Simulation summary

r2SCAN with HSE06 band edges gives Pm substituting for Ca in Ca2ZrO4 (Pbam) (remark: further charges may be stable; 4f levels left out) a (+1/0) thermodynamic transition level above the valence band edge of 4.84 eV and a (+1/0) thermodynamic transition level below the conduction band edge of 0.62 eV.

r²SCAN predicts that a random alloy of LaLu0.625Sc0.375O3 (Pnma) has a mixing energy of 7.1 meV/atom, a regular solution parameter Ω of 0.151 eV per shared site, a mass per unit volume of 7.35 g/cm^3 and a volume in excess of the Vegard's law prediction of 0.1 %.

r²SCAN predicts that a random alloy of Co21Ge1.5W0.5B6 (Fm-3m) has an average sphere-integrated spin moment magnitude per Co atom of 1.31 Bohr magnetons, an average sphere-integrated spin moment magnitude per W atom of 0.10 Bohr magnetons and an average sphere-integrated spin moment magnitude per B atom of 0.08 Bohr magnetons.

r2SCAN+U predicts that Fe2GeO5(011) (P-1) (outermost layer O, subsurface O and Fe) has a magnetization integrated within the sphere around each topmost Fe atom of 3.78 Bohr magnetons.

r2SCAN with HSE06 band edges gives F substituting for O in two-layer pseudowollastonite (CaSiO3) (Wyck. 8f, x/a = 0.23, y/b = 0.4, z/c = 0.39) a (+1/-1) thermodynamic transition level above the valence band edge of 4.97 eV and a (+1/-1) thermodynamic transition level below the conduction band edge of 1.57 eV.

r2SCAN with HSE06 band edges gives a vacant Cu site in Na2Cu2ZrS4 (C2/m) (at the chemical potential limit most favorable to the defect) (remark: further charges may be stable) a defect formation energy at the valence band maximum (q = -1) of 0.93 eV.

r2SCAN+rVV10 predicts that the (100) surface of Sm(NH2SO3)3·H2O (P-1) (ending in half a plane of O over O) has an out-of-plane displacement of outer oxygen atoms (positive away from the slab centre) of 0.19 Å.

PBE0 predicts that Nb on Hf's site next to interstitial N in monoclinic HfO2 (P21/c) (remark: Nb_Hf–N_i can rearrange into a lower defect; N_i(-3) can rearrange into a lower defect; the host may rearrange around N_i(-3); N_i can rearrange into a lower defect) has a pairing energy for (Nb_Hf-N_i) (q = -4) formed from Nb_Hf (q = -1) + N_i (q = -3) (energy released on pairing) of -0.18 eV.

r2SCAN with HSE06 band edges gives the Zn interstitial in Si (at the chemical potential limit most favorable to the defect) (remark: further charges may be stable) a defect formation energy at the valence band maximum (q = +1) of 1.85 eV and a defect formation energy at the valence band maximum (q = 0) of 2.72 eV.

r²SCAN predicts that V2GaC(10-10) (P63/mmc) (outermost layer V2Ga, subsurface 2 C) has a workfunction of 3.98 eV.

r²SCAN gives Rh3Si4(001) (Pnma) (outermost layer Si, subsurface Rh) a workfunction of 4.64 eV.

r2SCAN+rVV10 with HSE06 band edges gives Li substituting for Zn in Sr2ZnSbP (P21/m) (at the chemical potential limit most favorable to the defect) a defect formation energy at the valence band maximum (q = 0) of 0.99 eV and a defect formation energy at the valence band maximum (q = -1) of 1.00 eV.